DFT results

Compound & Case & Theory & Remark & Mean bond length of NH bound to 3 cations (at the polarization's positive face) [Å] & Mean Bader charge of NH bound to 3 cations (at the polarization's positive face) [e] & Mean bond length of O bound to 2 cations (at the polarization's positive face) [Å] & Mean Bader charge of O bound to 2 cations (at the polarization's positive face) [e] & Mean bond length of O bound to 3 cations (at the polarization's positive face) [Å] & Mean Bader charge of O bound to 3 cations (at the polarization's positive face) [e] \\
\hline
freestanding HfO2 membrane with (011) faces and 8 cation layers, derived from the polar oIII polymorph (Pca2_1) & c as the polar axis, 1 surface oxygen exchanged one-for-one for NH on each side per 37 Å² cell & r2SCAN+rVV10 & not checked against measurements; it may have no barrier to the lower form; only metastable & 2.28 & -1.24 & 2.00 & -1.29 & 2.11 & -1.30 \\